1. CdHgZnTe₃ (space group P3m1, trigonal), neutral Hg vacancy (V(Hg)), 24-atom cell: DFT (PBEsol) average nearest-neighbor outward relaxation at the defect site -0.302 Å, largest atomic shift in the host crystal 0.306 Å
2. Ca3In2As4 (space group Pnnm), neutral As vacancy (7-fold site), 36-atom cell: DFT (PBEsol) average nearest-neighbor outward relaxation at the defect site 0.009 Å, largest atomic shift in the host crystal 0.364 Å
3. W₂SSeTe₂ (space group P3m1, trigonal), neutral Te-on-W antisite defect (Te(W)) (next to 3 S and 3 Te), 24-atom cell: r2SCAN+rVV10 average nearest-neighbor outward relaxation at the defect site 0.223 Å, largest atomic shift in the host crystal 0.479 Å
4. Zr₂CN (space group R3̄m, rhombohedral), neutral C vacancy (V(C)), 28-atom cell: DFT (PBEsol) average nearest-neighbor outward relaxation at the defect site 0.094 Å, largest atomic shift in the host crystal 0.096 Å
5. Ga3AlN3As (space group P3m1), neutral Al-on-Ga antisite (site 1 of 6), 48-atom cell: DFT (PBEsol) average nearest-neighbor outward relaxation at the defect site -0.056 Å, largest atomic shift in the host crystal 0.060 Å
6. Sc₆InAlN₈ (space group Pmmm, orthorhombic), neutral N vacancy (V(N)) (next to 2 Al and 4 Sc), 32-atom cell: DFT (PBE) average nearest-neighbor outward relaxation at the defect site 0.086 Å, largest atomic shift in the host crystal 0.119 Å
7. ordered Si₀.₅Ge₀.₅ (space group P3̄m1, trigonal), neutral Si vacancy (V(Si)) (next to 3 Ge and 1 Si), under -1.2% of biaxial strain in the (0001) plane, 32-atom cell: DFT (PBEsol) average nearest-neighbor outward relaxation at the defect site -0.287 Å, largest atomic shift in the host crystal 0.307 Å
8. 4H-germanium, neutral Ge vacancy (V(Ge)) (site 1 of 2), 32-atom cell: DFT (PBE) average nearest-neighbor outward relaxation at the defect site -0.237 Å, largest atomic shift in the host crystal 0.392 Å
9. WMoS₂Se₂ (space group P6̄m2, hexagonal), neutral Mo-on-Se antisite defect (Mo(Se)), 24-atom cell: rev-vdW-DF2 average nearest-neighbor outward relaxation at the defect site -0.052 Å, largest atomic shift in the host crystal 0.061 Å
10. ordered W₀.₅Mo₀.₅N (space group P3m1, trigonal), neutral N vacancy (V(N)) (next to 3 Mo and 1 W), 36-atom cell: DFT (PBEsol) average nearest-neighbor outward relaxation at the defect site -0.100 Å, largest atomic shift in the host crystal 0.129 Å
11. tsumoite (bismuth monotelluride), neutral Bi vacancy (V(Bi)) (site 2 of 3), 36-atom cell: PBE+D3(BJ) average nearest-neighbor outward relaxation at the defect site -0.066 Å, largest atomic shift in the host crystal 0.215 Å
12. G-phase Zr₆Co₇Al₁₆, neutral Co vacancy (V(Co)) (site 1 of 2), 29-atom cell: DFT (PBEsol) average nearest-neighbor outward relaxation at the defect site 0.011 Å, largest atomic shift in the host crystal 0.035 Å
13. HfVO₄ (space group Pmn2₁, orthorhombic), neutral vanadium-on-Hf antisite defect, 24-atom cell: r2SCAN meta-GGA average nearest-neighbor outward relaxation at the defect site -0.085 Å, largest atomic shift in the host crystal 0.232 Å
14. NbWAl₁₀ (space group P312, trigonal), neutral Al vacancy (V(Al)) (site 3 of 5), 36-atom cell: DFT (PBE) average nearest-neighbor outward relaxation at the defect site -0.022 Å, largest atomic shift in the host crystal 0.133 Å
15. ordered Sn₀.₅Si₀.₅O₂ (space group Cmmm, orthorhombic), neutral Si vacancy (V(Si)), under +1.5% of biaxial strain in the (001) plane ({001} on the underlying tetragonal axes), 24-atom cell: DFT (PBEsol) average nearest-neighbor outward relaxation at the defect site 0.217 Å, largest atomic shift in the host crystal 0.366 Å
16. InGaAl₂O₆ (space group Cm, monoclinic), neutral O vacancy (V(O)) (next to 2 Al, 1 Ga and 1 In), 30-atom cell: DFT (PBE) average nearest-neighbor outward relaxation at the defect site -0.027 Å, largest atomic shift in the host crystal 0.309 Å